| Crystal | Space group | Case | Theory | Remark | Work function [eV] |
|---|---|---|---|---|---|
| RhPt3Pd3 | R-3 | (0001) surface, 9.0 Å film | r2SCAN+SOC | - | 5.38 |
| NiAu | - | (001)-oriented film, ca. 14 Å thick | HSE06 | doubtful | 4.78 |
| (001)-oriented Cr2ZrS4 surface | C2/m, #12 | 5.4 Å slab | HSE06 | doubtful | 4.87 |
| (11-20)-oriented NbMoRuC surface | P-6m2, #187 | 7.5 Å slab | vdW-DF3-opt1 | - | 4.24 |
| platinum monoboride (PtB) | - | (100)-oriented film, thickness ≈ 8 Å, Pd substituted for the outermost Pt | HSE12 | - | 4.54 |
| ZrCd | P4/nmm | (101) surface, 8.7 Å film | HSE06 | - | 3.58 |
| (010)-oriented VMo2 surface | Cmcm, #63 | 6.5 Å slab | r2SCAN | - | 4.70 |
| (110)-oriented Pt5Al surface | P4/mmm, #123 | 7.9 Å slab | r2SCAN+SOC | - | 5.31 |
| Pd2Sn3 | P63/mmc | (0001) surface, 13.0 Å film | HSE06 | - | 3.94 |
| (110)-oriented Ti3Ru2Pt surface | P4/mmm, #123 | 4.4 Å slab | r2SCAN | - | 4.26 |
| FeCoPtNi | R3m | (11-20) surface, 7.8 Å film | PBEsol | - | 4.75 |
| (110)-oriented BaSrIn surface | F-43m, #216 | 5.8 Å slab | PBEsol | - | 2.59 |
| (001)-oriented LaZnAl surface | C2/m, #12 | 10.9 Å slab | r2SCAN | - | 2.65 |
| AuAg4 | I4/mmm | (001) surface, 10.3 Å film | MS-B86bl | doubtful | 4.00 |
| (010)-oriented Zr2PtGe surface | P2_1/m, #11 | 3.9 Å slab | r2SCAN | - | 3.83 |
| (010)-oriented Nb8Fe surface | Fmmm, #69 | 19.4 Å slab | r2SCAN | - | 3.91 |